Computed values

rhombohedral Ti2WCo6Ni3 intermetallic (R3m); SevenNet-l3i5 (machine-learned potential); C44: 51.45 GPa; νH: 0.356; polycrystalline longitudinal sound velocity: 5.460 km/s; polycrystalline transverse sound velocity: 2.583 km/s; elastic Debye temperature θD: 381.6 K
AuInSTe (R3m); PET-OMat-S (machine-learned potential); C44: 7.56 GPa; νH: 0.430; polycrystalline longitudinal sound velocity: 2.913 km/s; polycrystalline transverse sound velocity: 1.018 km/s; elastic Debye temperature θD: 110.7 K
tetragonal Hf3GeO8 (I-42m), same cell size and shape as Hf3SiO8; SevenNet-l3i5+D3(BJ) (machine-learned potential); C44: 18.44 GPa; νH: 0.404; polycrystalline longitudinal sound velocity: 5.596 km/s; polycrystalline transverse sound velocity: 2.251 km/s; elastic Debye temperature θD: 346.2 K
rhombohedral W3HfC2N2 (R-3m), same cell size and shape as HfTi3C2N2; PET-OMat-S (machine-learned potential); C44: 149.0 GPa; νH: 0.413; polycrystalline longitudinal sound velocity: 5.301 km/s; polycrystalline transverse sound velocity: 2.042 km/s; elastic Debye temperature θD: 314.9 K
tetragonal PdRu8 intermetallic (I4/mmm); GFN1-xTB (tight binding); C44: 147.2 GPa; νH: 0.291; polycrystalline longitudinal sound velocity: 4.913 km/s; polycrystalline transverse sound velocity: 2.668 km/s; elastic Debye temperature θD: 364.9 K
trigonal ZnHg4S5 (zinc mercury sulfide) (P3m1); PET-OMAD-S (machine-learned potential); C44: 13.52 GPa; νH: 0.380; polycrystalline longitudinal sound velocity: 3.357 km/s; polycrystalline transverse sound velocity: 1.475 km/s; elastic Debye temperature θD: 171.8 K
CoPd5 (R32); PET-OMat-S (machine-learned potential); C44: 35.24 GPa; νH: 0.369; polycrystalline longitudinal sound velocity: 4.409 km/s; polycrystalline transverse sound velocity: 2.007 km/s; elastic Debye temperature θD: 274.6 K
SiSe2 (P-3m1), on the lattice of SiS2; rVV10; C44: 19.64 GPa; νH: 0.307
AgPtCuAl5 (P4mm); PET-OMat-S (machine-learned potential); C44: 12.40 GPa; νH: 0.398; polycrystalline longitudinal sound velocity: 4.389 km/s; polycrystalline transverse sound velocity: 1.807 km/s; elastic Debye temperature θD: 245.0 K
rhombohedral IrCu6 intermetallic (R-3m); SevenNet-l3i5 (machine-learned potential); C44: 38.59 GPa; νH: 0.366; polycrystalline longitudinal sound velocity: 4.658 km/s; polycrystalline transverse sound velocity: 2.144 km/s; elastic Debye temperature θD: 310.4 K
rhombohedral CdCr2VO6 (cadmium chromium vanadium oxide) (R3); SevenNet-0 (machine-learned potential); C44: 53.94 GPa; νH: 0.364; polycrystalline longitudinal sound velocity: 6.594 km/s; polycrystalline transverse sound velocity: 3.045 km/s; elastic Debye temperature θD: 459.0 K
trigonal Hg5MgS3Te3 (P3m1); r2SCAN; C44: 10.05 GPa; νH: 0.380; polycrystalline longitudinal sound velocity: 3.010 km/s; polycrystalline transverse sound velocity: 1.323 km/s; elastic Debye temperature θD: 142.6 K